Compound  Symmetry  Method  Result
Nb5Si3  I4/mcm  r²SCAN  mean Nb Bader volume 15.0 Å3; mean Si Bader volume 17.6 Å3
Ag3PtRh3O8  C2/m, No. 12  r²SCAN  mean Ag Bader volume 22.1 Å3; mean Pt Bader volume 12.8 Å3; mean Rh Bader volume 12.0 Å3; mean O Bader volume 11.1 Å3